Simulation summary

Mg₃Rh₂IrSn₃ in P-62m / r²SCAN / theoretical E_gap 0.00 eV
Ca4InSnN2 in Amm2 / r²SCAN / C11 120 GPa / C12 24.2 GPa / C13 34.4 GPa / C22 119 GPa / C23 21.4 GPa / C33 81.2 GPa
NaFe(SO4)F·2H2O in P21/m / r²SCAN+U / O 2p electron count per atom (filled states) 5.0 / barycentre of the filled part of the O 2p band referenced to the valence band edge Ev -5.09 eV / F 2p electron count per atom (filled states) 5.8 / barycentre of the filled part of the F 2p band referenced to the valence band edge Ev -5.37 eV
C₂₂H₂₂CoN₈O₆S₂ in P-1 / r²SCAN+rVV10 / n-type DOS effective mass 10 m₀ / effective DOS Nc (T = 300 K) 8.5e+20 cm^-3 / energy offset of the next same-spin conduction band 0.10 eV / E_CBM(opposite spin) − E_CBM 0.11 eV / hole DOS effective mass 14 m₀ / effective valence band density of states (300 K) 1.3e+21 cm^-3
Hg2Co3O8 in P-1 / HSE06 / maximum magnitude of the atomic-sphere moment μ(Co) 0.98 Bohr magnetons / maximum magnitude of the atomic-sphere moment μ(O) 0.14 Bohr magnetons
Li₆FeO₄ in P4₂/nmc / r²SCAN+U / nearest-neighbour Li–O distance 1.89 Å / nearest-neighbour Fe–O distance 2.01 Å
BaTe2F10 in C2/c / r²SCAN+rVV10 / hydrostatic pressure coefficient of the energy gap -63.9 meV/GPa / theoretical band-gap deformation potential dE_g/d ln V 2.17 eV / theoretical derivative of the smallest direct gap with respect to ln V 2.00 eV / B 34.0 GPa
nickel aluminate (NiAl₂O₄) in Cm / r²SCAN+U / nearest-neighbour Al–O distance 1.77 Å / nearest-neighbour Ni–O distance 1.92 Å